Calculated properties

Calculations on an N vacancy with added 2 F near the interface of SiO2 on the polar faces of GaN (1.3 Å into the GaN from interface 1, the Ga face, (0001), of GaN against SiO2) with TASK (remark: one site in one model; a metastable level in HSE06; the same calculation in HSE06 missed its lab check) yield a Fermi level position above the GaN VBM where the stable charge state changes between +1 and 0 of 2.64 eV and a Fermi level position above the GaN VBM where the stable charge state changes between 0 and -1 of 1.89 eV. Calculations on interstitial H near Si₃N₄ on polar GaN faces (interface 1: amorphous Si₃N₄ on the (0001) Ga-terminated face of GaN, site 5.0 Å into the Si₃N₄, bonded to 1 N at q = +1, to 1 Si at q = -1) with TASK (remark: one site in one model; its depth differs with its charge; the same calculation in HSE06 missed its lab check) yield a Fermi level position above the GaN VBM where the stable charge state changes between +1 and -1 of 2.55 eV. Calculations on a gallium vacancy near the interface of Al₂SiO₅ with the (0001) surface of GaN (interface 1: Ga-polar GaN(0001) against Al₂SiO₅, site 6.1 Å into GaN with 4 N neighbours) with HSE06 hybrid DFT (remark: one site in one model; a metastable level; the defect moves or rebonds away from this site; not converged with the cell's size; this method missed its lab check) yield a Fermi level position above the GaN VBM where the stable charge state changes between +3 and 0 of 1.14 eV. Calculations on near-interface Ga vacancy in a pseudomorphic Al₀.₅Ga₀.₅N/GaN(0001) heterostructure (interface 1: Ga-polar GaN(0001) against Al₀.₅Ga₀.₅N, site 6.2 Å into GaN with 4 N neighbours) with r2SCAN meta-GGA (remark: one site in one model; the same calculation in HSE06 missed its lab check) yield a Fermi level position above the GaN VBM where the stable charge state changes between 0 and -1 of 0.94 eV, a Fermi level position above the GaN VBM where the stable charge state changes between -1 and -2 of 1.34 eV and a Fermi level position above the GaN VBM where the stable charge state changes between -2 and -3 of 1.76 eV. With HSE06 hybrid DFT, we obtain for a Ga vacancy near the interface of pseudomorphic Al0.25Ga0.75N on GaN(0001) (3.5 Å into the Al0.25Ga0.75N from interface 2, the N face, (000-1), of GaN against Al0.25Ga0.75N, at a site bonded to 4 N) (remark: one site in one model; a metastable level; the defect moves or rebonds away from this site; includes a wider rearrangement of the stack; a broken-symmetry spin state; this method missed its lab check) a Fermi level position above the GaN VBM where the stable charge state changes between +2 and +1 of 0.51 eV, an E_c − E(+2/+1), GaN of 2.70 eV, a Fermi level position above the Al₀.₂₅Ga₀.₇₅N VBM where the stable charge state changes between +2 and +1 of 0.75 eV and an E_c − E(+2/+1), Al₀.₂₅Ga₀.₇₅N of 2.96 eV. With r2SCAN meta-GGA, we obtain for an O interstitial near the Al₂O₃/GaN(0001) interface (3.8 Å into the amorphous Al2O3 from interface 1, the Ga face, (0001), of GaN against Al2O3, bonded to 2 Al + 1 Ga at charge 0, bonded to 2 Al + 1 Ga at charge -2) (remark: one site in one model; a metastable level in HSE06; includes a wider rearrangement of the stack; the defect moves or rebonds away from this site; the same calculation in HSE06 missed its lab check) a Fermi level position above the GaN VBM where the stable charge state changes between -1 and -2 of 0.16 eV. With r2SCAN meta-GGA, we obtain for an O-vacancy–2H complex near the interface of a HfO₂ overlayer on GaN(0001) (0.8 Å deep in a-HfO₂ on Ga-face GaN (0001), interface 1) (remark: one site in one model; one charge is only metastable; the passivant doesn't stay bonded at the defect; includes a wider rearrangement of the stack; the same calculation in HSE06 missed its lab check) a Fermi level position above the GaN VBM where the stable charge state changes between +3 and +2 of -0.04 eV.